Simulation summary

## E-phase NiSiTi (100) surface, film thickness 6.1 Å
DFT-r2SCAN results
density of states within about 0.2 eV of the Fermi energy: 0.582 states/eV per atom

## corundum-type O$_{3}$Ti$_{2}$ (0001) surface (R$\bar{3}$c, #167), film thickness 6.9 Å
RPBE results
density of states within about 0.2 eV of the Fermi energy: 1.315 states/eV per atom

## TiVSi4 (F222), (110) surface, 4.1 Å film
DFT-PBEsol results
density of states within about 0.2 eV of the Fermi energy: 0.681 states/eV per atom

## WC-type NNb (11$\bar{2}$0) surface (P$\bar{6}$m2, #187), film thickness 10.3 Å
DFT-r2SCAN results
density of states within about 0.2 eV of the Fermi energy: 0.445 states/eV per atom

## Al$_{4}$C$_{2}$Si (11$\bar{2}$0) surface (R$\bar{3}$m, #166), film thickness 5.3 Å
DFT-r2SCAN results
density of states within about 0.2 eV of the Fermi energy: 0.069 states/eV per atom

## Pt3Se4Te2 (P3m1)
DFT (LDA) results
density of states within about 0.2 eV of the Fermi energy: 0.328 states/eV per atom

## Mo$_{4}$S$_{3}$Te$_{5}$ (Pm, #6), 2D sheet, 1L nanosheet
PBE+D3(BJ) results
density of states within about 0.2 eV of the Fermi energy: 0.344 states/eV per atom

## platinum sulfide PtS$_{2}$ (Pnnm, #58)
DFT-PBEsol results
density of states within about 0.2 eV of the Fermi energy: 0.420 states/eV per atom

## ZrSi2-type HfSi$_{2}$ (100) surface, film thickness 9.1 Å
rev-vdW-DF2 results
density of states within about 0.2 eV of the Fermi energy: 0.508 states/eV per atom

## dhcp Al (0001) surface, film thickness 7.0 Å
PW91 results
remark: doubtful
density of states within about 0.2 eV of the Fermi energy: 0.314 states/eV per atom

## Pt$_{2}$S$_{2}$SeTe (P3m1, #156)
DFT-PBE results
density of states within about 0.2 eV of the Fermi energy: 0.237 states/eV per atom

## Fe2CoNi (P4/mmm), (110) surface, 3.4 Å film
vdW-DF-C09 results
density of states within about 0.2 eV of the Fermi energy: 1.296 states/eV per atom
degree of spin polarisation around E$_{F}$: -60.89 %
maximum site-projected spin moment: 2.805 Bohr magnetons

## Hf-Nb compound Hf$_{2}$Nb$_{3}$ (Fmmm, #69), (010) surface, film thickness 4.9 Å
DFT-PBE results
density of states within about 0.2 eV of the Fermi energy: 1.493 states/eV per atom

## Fe6AlAsN2 (I-42m)
DFT-PBE results
density of states within about 0.2 eV of the Fermi energy: 0.615 states/eV per atom
degree of spin polarisation around E$_{F}$: 14.65 %
maximum site-projected spin moment: 1.604 Bohr magnetons

## tetragonal Pt$_{2}$Si
WC results
density of states within about 0.2 eV of the Fermi energy: 0.253 states/eV per atom
average band velocity magnitude at E$_{F}$: 10.54 10⁵ m/s

## As$_{2}$CCa$_{2}$Y$_{2}$ (11$\bar{2}$0) surface (P$\bar{6}$m2, #187), film thickness 6.2 Å
DFT-PBEsol results
density of states within about 0.2 eV of the Fermi energy: 0.649 states/eV per atom

## lanthanum gold silicide LaAu$_{2}$Si$_{2}$ (I4/mmm, #139), (100) surface, film thickness 4.4 Å
PW91 results
remark: doubtful
density of states within about 0.2 eV of the Fermi energy: 0.400 states/eV per atom

## inverse Heusler Mn$_{2}$RuSi (110) surface, film thickness 4.0 Å
DFT-PBEsol results
density of states within about 0.2 eV of the Fermi energy: 1.159 states/eV per atom
degree of spin polarisation around E$_{F}$: -21.64 %
maximum site-projected spin moment: 3.335 Bohr magnetons

## Cu-Zn compound Cu$_{2}$Zn (I4/mmm, #139), (100) surface, film thickness 5.3 Å
WC results
density of states within about 0.2 eV of the Fermi energy: 0.324 states/eV per atom

## TiSi (Cmmm), (010) surface, 4.2 Å film
r²SCAN+rVV10 results
density of states within about 0.2 eV of the Fermi energy: 0.408 states/eV per atom

## CrB-type BNi
DFT-PBEsol results
density of states within about 0.2 eV of the Fermi energy: 0.282 states/eV per atom
average band velocity magnitude at E$_{F}$: 4.810 10⁵ m/s

## Au (001) surface (Fm$\bar{3}$m, #225), film thickness 10.3 Å
revPBE+D3(BJ) results
density of states within about 0.2 eV of the Fermi energy: 0.276 states/eV per atom

## HfSe$_{2}$SnTe$_{2}$ (Pm, #6), 2D sheet, 1L nanosheet
PBE+D3(BJ) results
density of states within about 0.2 eV of the Fermi energy: 0.243 states/eV per atom

## GeSbTi (P4/nmm, #129)
DFT-PBEsol results
density of states within about 0.2 eV of the Fermi energy: 0.443 states/eV per atom

## La-Pb compound La$_{3}$Pb$_{7}$ (Cmmm, #65), (010) surface, film thickness 13.0 Å
DFT-r2SCAN results
remark: doubtful
density of states within about 0.2 eV of the Fermi energy: 0.484 states/eV per atom

## titanium niobium molybdenum nitride TiNb$_{2}$MoN$_{4}$ (P$\bar{6}$m2, #187), (11$\bar{2}$0) surface, film thickness 5.8 Å
DFT-PBEsol results
density of states within about 0.2 eV of the Fermi energy: 0.678 states/eV per atom

## HfMoSi (Pnma), (100) surface, 6.9 Å film
DFT-PBE results
density of states within about 0.2 eV of the Fermi energy: 0.812 states/eV per atom

## iron nickel boride FeNiB$_{2}$ (Pmc2$_{1}$, #26)
DFT-PBE results
remark: doubtful
density of states within about 0.2 eV of the Fermi energy: 0.234 states/eV per atom

## Li-Ag-Cd compound LiAg$_{2}$Cd (Fm$\bar{3}$m, #225), (110) surface, film thickness 9.1 Å
DFT-PBE results
remark: doubtful
density of states within about 0.2 eV of the Fermi energy: 0.417 states/eV per atom

## Ni-Cu-Al compound NiCuAl (P3m1, #156), (11$\bar{2}$0) surface, film thickness 6.6 Å
DFT-PBE results
density of states within about 0.2 eV of the Fermi energy: 0.786 states/eV per atom

## CoSb2O6 (P42/mnm), (100) surface, 4.7 Å film
DFT-PBEsol results
density of states within about 0.2 eV of the Fermi energy: 0.375 states/eV per atom
degree of spin polarisation around E$_{F}$: -76.15 %
maximum site-projected spin moment: 2.556 Bohr magnetons

## Nb-Mn compound Nb$_{2}$Mn (P$\bar{3}$m1, #164), (0001) surface, film thickness 5.7 Å
DFT-PBE results
remark: doubtful
density of states within about 0.2 eV of the Fermi energy: 1.111 states/eV per atom